r2SCAN gives substitutional Mn on the Rh site at the Σ3 (112)[1$\bar{1}$0] symmetric tilt grain boundary of CsCl-type RhAl (solute at its minimum-energy site, area per solute 0.87 nm²) a nearest Rh neighbour distance from the Mn solute of 2.58 Å, a nearest Al neighbour distance from the Mn solute of 2.62 Å, a Bader charge on the Mn solute atom of 0.22 e, a Hirshfeld magnetic moment of the Mn solute of 3.67 Bohr magnetons and a volume of the Voronoi polyhedron around the Mn solute of 14.3 Å^3.